Simulation summary

crystal  case  method  remark  result
SiO<sub>2</sub> α-quartz (0001) with 9.7 Q2 (geminal) silanols per nm²  one impact of a neutral 50 eV Ar atom, incident along the normal, aimed at a point 0.1 Å from the highest Si atom, on a line that passes 1.36 Å from O at the top and 1.42 Å from O 0.2 Å below the top, slab at 0 K  r2SCAN+rVV10 on r2SCAN geometries  not checked against measurements; one trajectory, not a mean  net energy change of the relaxed slab plus any departed species at rest, relative to the pristine slab and the free projectile 4.28 eV
amorphous Na2Si2O5  one H2 molecule, at one cell's bottleneck, in a ring of 2 Na, 5 Si and 7 O atoms, centred 1.1 Å from the nearest atom of the undisturbed glass, closest contact H to O 2.15 Å  r2SCAN+rVV10  not checked against measurements; a learned potential made the glass; bonds of the glass change; one of the path's saddles is unconfirmed, so the barrier may be too low  permeation energy barrier ΔE<sub>perm</sub> (top of the easiest pathway through the glass, with the free gas as zero) 0.42 eV; energy barrier for diffusion along the easiest path through the glass (highest point minus lowest-energy site) 0.56 eV; ΔE<sub>ZPE</sub> for the barrier to permeation 0.12 eV